Calculated properties

At the r²SCAN level, Gd2LuRhS6 [P2_1/c] shows an atomic volume of 20.8 Å³/atom.